Calculated properties

Calculations on NaLiMg₂Cl₆ in C2/m (gap: HSE06, wavelength: 589, thickness: 500) with r²SCAN with independent particles and HSE06's gap, where absorption reaches 1 per μm yield a threshold energy hν for an absorption coefficient of 1 per micron of 7.11 eV.